r2SCAN with HSE06 band edges run on orthorhombic Ta₃N₅, cadmium substitutional on tantalum, on the 8f site with 6 N neighbours at a mean 2.09 Å finished: transition level (+3/0) above Ev = 0.99 eV, transition level (+3/0) below Ec = 1.28 eV
DFT-HSE06 run on m-HfO₂, silicon substitutional on hafnium paired with a tin substitutional on hafnium, in its lowest form at each charge (remark: not checked against measurements) finished: minimum principal component of the elastic dipole tensor, charge state -2, Fermi level at the valence band maximum (positive for expansion) = 0.2 eV, elastic dipole tensor, middle principal component, q = -2, EF at VBM, positive if the defect expands the lattice = 17.5 eV, largest principal value of the elastic dipole tensor in charge state -2 with the Fermi level at the VBM (positive for lattice expansion) = 26.6 eV
DFT-HSE06 run on substitutional C on the Si site near the SiO₂/4H-SiC(11̄00) interface, 0.3 Å into the amorphous SiO2 from interface 1, at a site bonded to 1 C + 3 O (remark: one site in one model) finished: total spin magnetization in charge state +2 = 0.00 μB, nearest-neighbor distance of the C atom, to O, charge state +2 = 1.268 Å, atomic charge of C in the intrinsic atomic orbital basis, charge state +2 = 0.79 e
transition-state theory on RPBE//r2SCAN+rVV10 run on otherwise H-terminated InN(0001), reaction Ga(CH3)3(g) + NH2* → NH(Ga(CH3)2)* + CH4(g) (exchange with a surface group; the two bonds swap partners) at a surface In atom, H on three top atoms in four, a neighbouring In bears H, 1.30 nm² cell (remark: not checked against measurements; other bonds change too; the surface rearranged as it relaxed) finished: decadic logarithm of the rate per available site in 1/s, from the gas phase over the barrier, at 1 Torr and 400 °C = -10.3, decadic logarithm of the rate per available site in 1/s, from the gas phase over the barrier, at 1 Torr and 550 °C = -8.4, decadic logarithm of the rate per available site in 1/s, from the gas phase over the barrier, at 1 Torr and 700 °C = -7.0
PBE0-D3(BJ)/SMD//B3LYP-D4 with no outer waters and a literature proton hydration energy run on one-electron reduction of aqueous [VCl₅(H₂O)] to [VCl₅(H₂O)]⁻ (remark: the same calculation in ωB97M-V/SMD missed its lab check; the method's mean absolute error on like measurements is 0.38 V) finished: standard reduction potential E° versus the standard hydrogen electrode = 2.35 V
rev-vdW-DF2 run on Rh(CH2CHCH2)3 adsorbed on Rh(111) precovered with 7.6 CO per nm², 1.57 nm² cell (remark: this method missed its lab check on clean surfaces; an adsorbed state may be short-lived) finished: adsorption energy E_ads (negative = bound) = -1.99 eV
PBE0-D3(BJ)//ωB97X-D3(BJ) run on bond scission in a free NbCl₅(C₂H₄) molecule to form NbCl₅ and C₂H₄ (remark: not checked against measurements) finished: BDE at 0 K = 0.26 eV
ωB97M-V/SMD//B3LYP-D4 run on second intermediate in the aqueous cleavage of the Si-Si bond of Si(OH)F-Si on an edge of a ten-atom cage cut from silicon and capped with H, as on a (100) face (a cluster model of silicon) by acid hydrolysis with H3O⁺, 3 further explicit waters, etchant at 1 mol/L, associative path; at this point: adduct finished: Wiberg bond order between the central Si and the leaving Si = 0.77, central Si atomic charge (IAO) = 1.27 e, leaving Si atom charge (IAO) = -0.13 e
DFT-HSE06 run on •N≡Ga2Al center near the SiO₂ interface with polar Al₀.₂₅Ga₀.₇₅N surfaces, 0.8 Å into the Al0.25Ga0.75N from interface 2, the N face, (000-1), of Al0.25Ga0.75N against SiO2, total charge 0, reaction: N-H + H′2 → N-H′ + HH′ (remark: one path at one site in one model; not checked against measurements) finished: reactant-state energy measured from the neutral passivated site and a gas-phase H₂ molecule at infinite separation = 0.01 eV, energy of the transition state with respect to a lone neutral passivated site and a free H₂ molecule = 2.25 eV, FS energy vs. lone neutral passivated center and H₂(g) = 0.01 eV
rev-vdW-DF2 run on clean AlN(101̄0), ordered monolayer of the phosphonic acid C2H7O3P (R-PO(OH)2 → RPO3H* + H*, R = ethyl, H* on a surface anion), 3.24 molecules per nm², 1 per cell (remark: protons moved, so the layer isn't quite the equation's product) finished: average number of molecule–surface bonds = 2 per molecule, average O(molecule)–Al(surface) bond distance = 1.76 Å
DD-RSH-CAM run on ScAl7N8 (Cm), interstitial Ag, an ordered alloy (remark: a lower state may be missing; the carriers may be the host's own; a charge may not be stable; this method missed its lab check) finished: maximum stable charge state, q_max = 3 e
HSE06 on r2SCAN geometries run on amorphous In-Ga-Zn oxide (In:Ga:Zn = 2:1:3), O atom (bonded to 1 Ga and 3 Zn; 3.84 Å from the defect) at interstitial H (charge +1; as a hydroxyl; nearest metals Zn at 2.6 Å, Ga at 2.8 Å, In at 2.8 Å, In at 2.8 Å and Ga at 2.9 Å) (remark: such values missed their lab check; a learned potential made the glass; includes a lasting rearrangement of the glass) finished: NQCC C_Q for ¹⁷O = -3.88 MHz
DFT-HSE06 run on bixbyite Y₂O₃, germanium substitutional on yttrium paired with a nitrogen substitutional on oxygen, charge -1, spin 1/2, on the Y site with 6 O at a mean 2.28 Å, about C1 symmetry, nucleus: O with 3 Y at 2.13 to 2.22 Å, 2.98 Å from the atom with the most spin (remark: this charge is never the stable one) finished: ¹⁷O HFC principal value Aii (lowest in magnitude) = -26.6 MHz, ¹⁷O HFC principal value Aii (second largest in magnitude) = -26.8 MHz, ¹⁷O principal hyperfine coupling constant (largest in magnitude) = -49.1 MHz, core spin-polarisation contribution to A_iso(¹⁷O) = 5.71 MHz
harmonic transition-state theory on optB88-vdW//rev-vdW-DF2 run on the reaction N2H4* → 2 NH2* on Mo(110) precovered with 1.1 PhMe per nm², 1.75 nm² cell (remark: the same calculation in rev-vdW-DF2 missed its lab check on clean surfaces' barriers) finished: log₁₀ of the forward rate constant kf (s⁻¹) at 200 °C = 11.7, log₁₀ of the forward rate constant kf (s⁻¹) at 300 °C = 12.0, log₁₀ of the forward rate constant kf (s⁻¹) at 400 °C = 12.3, log10 of the reverse rate constant in s⁻¹ at 300 °C, per site at unit coverages = -13.0
r2SCAN+rVV10 run on amorphous Si₃N₄ slab bearing 4.3 NH₂ and 4.3 NH per square nanometer of surface, band of the symmetric C-H stretch of CH3 bonded to N (the higher in wavenumber of 2 such; one mode per cell) at the reacting site after the step N-H* + Hf(NMe2)4 → N-Hf(NMe2)3* + HNMe2, 1.2 nm² cell (remark: one small patch, and a learned potential made the glass; the product may have lower forms) finished: d_avg of the bonds involved in the stretching mode = 1.099 Å, bond-parallel Cartesian force constant k∥ between the two bonded atoms = 28.1 eV/Å²
RPBE on r2SCAN geometries run on AlMo₃ (Pm3̄n), tin substitutional on aluminum (remark: not checked against measurements) finished: defect formation energy of dissolved Sn, chemical potentials fixed by bulk Sn and bulk Al = 1.23 eV
PW6B95-D3(BJ)//ωB97X-D3(BJ) run on product complex of the gas-phase silylation Ni(tmeda)Cl2 + SiH4 → Ni(tmeda)(SiH3)Cl + HCl, triplet; tmeda: tetramethylethylenediamine (remark: not checked against measurements) finished: relative enthalpy at 298 K (vs. separated reactants) = 104.8 kJ/mol
DFT-r2SCAN run on GaN (F4̄3m), in tension along [100], other stresses relaxed (remark: past the first instability in r2SCAN) finished: lateral strain normal to both the tensile axis and [010] at 35% elongation = -5.4 %, lateral strain normal to both the tensile axis and [010] at 37.5% elongation = -5.3 %, lateral strain normal to both the tensile axis and [010] at 40% elongation = -5.3 %, lateral strain normal to both the tensile axis and [010] at 42.5% elongation = -5.3 %, lateral strain normal to both the tensile axis and [010] at 45% elongation = -5.2 %, lateral strain normal to both the tensile axis and [010] at 47.5% elongation = -5.4 %
DFT-HSE06 run on an In dangling bond (backed by two As and one O) with added H near the interface of Al2O3 on In-terminated InAs(001), 0.5 Å into the InAs from interface 2, the lower cation-terminated (001) face of InAs against Al2O3 (remark: one site in one model; a nearby site is lower; a lower state of another sort isn't counted; a lower structure may be missing; not checked against measurements) finished: passivation reaction energy relative to H₂ molecules, with the Fermi level at InAs midgap (negative if exothermic) = 0.75 eV
optB86b-vdW on r2SCAN geometries run on TaN (P6̄m2), sodium diffusion via vacancies, on Ta's site, paired with a vacancy of Ta, rich limits set by the pure elements or spontaneous vacancies, ignoring other compounds (remark: the same calculation in r2SCAN missed its lab check; a structure wasn't relaxed in its final electronic state; diffusion in real samples may be far faster) finished: Ta-rich activation energy for diffusion via equilibrium vacancies = 5.82 eV, N-rich activation energy for diffusion via equilibrium vacancies = 3.15 eV
LAK on r2SCAN geometries run on InSb (space group F-43m) doped with 4.5×10²⁰ cm⁻³ Al occupying 3.12% of the In sublattice, periodic array of neutral dopants, at the undoped r2SCAN+rVV10 lattice, no spin-orbit coupling (remark: not checked against measurements) finished: VBM shift upon doping, with host-core alignment = -0.016 eV, retained spectral weight at the valence band maximum (VBM) = 99 %, Al-projected weight of the valence-band edge = 0.2 %, doping-induced conduction band edge shift (aligned at the host cores) = 0.004 eV, fraction of spectral weight preserved at the conduction band edge = 100 %, atom-projected weight of Al at the conduction band edge EC = 1.1 %
PBEsol (partly with r2SCAN force constants) + T-matrix and Boltzmann transport run on MgO, aluminum interstitial, charge +1, no free-carrier scattering (remark: the same calculation in r2SCAN missed its lab check on dopants that give free carriers; the defect's scattering is probably a little low) finished: κL at 300 K with 1 × 10¹⁷ defects/cm³ = 54.2 W/(m K), lattice thermal conductivity at 300 K for a defect concentration of 1 × 10¹⁸ cm⁻³ = 53.6 W/(m K), lattice thermal conductivity κl (300 K, 1e19 defects/cm³) = 48.8 W/(m K), phonon thermal conductivity at 300 K and a defect density of 1 × 10²⁰ cm⁻³ = 30.1 W/(m K), κL at 300 K with 1 × 10²¹ defects/cm³ = 11.5 W/(m K)
transition-state theory on r2SCAN+rVV10 run on amorphous phase of GeS₂, one CO molecule, at one cell's bottleneck, centred 2.52 Å from the nearest atom of the undisturbed glass, closest contact C to S 2.91 Å (remark: not checked against measurements; a learned potential made the glass; one of the path's saddles is unconfirmed, so the barrier may be too low; uncertain by an order of magnitude or more; a real film may be far more permeable) finished: log₁₀ gas permeability in mol·m/(m²·s·Pa), that cell, dilute limit, 25 °C = -22.3, log₁₀ gas permeability in mol·m/(m²·s·Pa), that cell, dilute limit, 200 °C = -19.6, log₁₀ gas permeability in mol·m/(m²·s·Pa), that cell, dilute limit, 400 °C = -18.1
DFT-HSE06 run on InAl3P4 (P-43m), Re on In's site, an ordered alloy finished: nearest-neighbour distance dNN of Re (neighbour: P), charge +2 = 2.31 Å, Re off-site displacement, q = +2 = 0.03 Å, nearest-neighbour distance dNN of Re (neighbour: P), charge +1 = 2.31 Å, Re off-site displacement, q = +1 = 0.02 Å, nearest-neighbour distance dNN of Re (neighbour: P), charge 0 = 2.31 Å, Re off-site displacement, q = 0 = 0.01 Å
r2SCAN+rVV10 run on C54-TiSi₂(001), restructured from the clean surface, after adsorbing 11.5 O per nm², 1.57 nm² cell (remark: a rebuilt layer, which a real surface needn't reach; r2SCAN+rVV10's magnetism here may be an artefact) finished: mean q_Bader(Ti) before modification, lifted surface Ti bonded to 4 added O atoms = 1.24 e, average Bader atomic charge after the modification, for lifted surface Ti bonded to 4 of the added O = 2.01 e, average length of the intact Ti–Si back bonds before surface modification (lifted surface Ti bonded to 4 added O) = 2.641 Å, ⟨d(Ti–Si)⟩ after modification (unbroken back bonds, lifted surface Ti bound to 4 added O) = 2.707 Å
DFT-PBEsol run on S segregated to the Σ3 (112)[11̄0] coherent twin STGB in body-centred cubic W, 1.36 solute atoms per nm² (remark: the same calculation in r2SCAN missed its lab check) finished: most negative segregation energy among the sites, from the most stable site in bulk W (negative = attractive) = -0.55 eV
rev-vdW-DF2 run on reaction Co(iPr-dad)2* → Co(CH3CH(CH3)NCHCNCH(CH3)CH3)(iPr-dad)* + H* on Co/Si-terminated CoSi(100) precovered with 20.5 Co per nm², 1.56 nm² cell, iPr-dad: 1,4-diisopropyl-1,4-diazabutadiene (remark: the surface itself rearranges; DFT didn't follow the whole path) finished: abs(ν_imag) at the TS, rigid slab = 698 cm⁻¹, total net Bader charge of the adsorbed species in the TS geometry = -1.23 e, ΔE_ZPE‡ for the forward reaction = -0.08 eV
r2SCAN ΔSCF on r2SCAN+rVV10 geometries run on bare NiSi (010) substrate (Pnma axes, b < a, c), N atom (bonded to 2 H and C, and to Si of the surface) of intact adsorbed tBuNH2, coverage 0.89 per nm² (remark: not checked against measurements; the thin slab distorts; the surface is metastable, as it has a lower form) finished: core-level N 1s binding-energy shift (relative to N bonded to 2 H and C in gaseous tBuNH2, after adding the adsorbate-free surface's work function) = 0.80 eV, initial-state part of the N 1s shift (relative to N bonded to 2 H and C in gaseous tBuNH2, after adding the adsorbate-free surface's work function) = 3.79 eV, final-state (screening) part of the N 1s shift (relative to N bonded to 2 H and C in gaseous tBuNH2, after adding the adsorbate-free surface's work function) = -2.99 eV
r2SCAN + Boltzmann transport run on Lu2Ni2In (Cmmm), with the a axis shorter than b (remark: this method missed its lab check) finished: a-axis phonon-limited resistivity at 673 K = 24.4 μΩ cm, electrical resistivity due to phonon scattering at 673 K, current along b = 79.4 μΩ cm, phonon-limited electrical resistivity along c at 673 K = 29.4 μΩ cm, ρph,avg at 673 K (average over directions) = 34.3 μΩ cm
binary-encounter-Bethe (BEB) theory on G0W0 levels//ωB97X-D3(BJ) run on gaseous GeMe2(NH2), name: amidodimethylgermanium (remark: not checked against measurements) finished: electron energy at the peak of the ionisation cross section = 67 eV
DFT-r2SCAN run on amorphous multicomponent oxide with In, Ga and Zn cations in a mole ratio of 3:2:1, O atom (bonded to 2 In, 1 Ga and 1 Zn; 2.65 Å from the defect) at interstitial H (charge -1; as H on metal; nearest metals In at 1.9 Å, In at 2.2 Å, In at 2.7 Å, In at 2.8 Å and Ga at 2.9 Å) (remark: such values missed their lab check; a learned potential made the glass; usually not the lowest form at this charge; the sign means little, as η is near 1) finished: NQCC C_Q for ¹⁷O = 1.41 MHz, asymmetry parameter η of the electric field gradient tensor = 0.92
ωB97M-V//ωB97X-D3(BJ) run on gaseous SeMe(NHtBu), name: (tert-butylamido)(methyl)selenium (remark: the ion is at best metastable) finished: Se 4p contribution to the orbital occupied by the extra electron in the fragmented anion = 95 %, spatial extent (rms radius) of the excess-electron orbital in the fragmented anion = 1.6 Å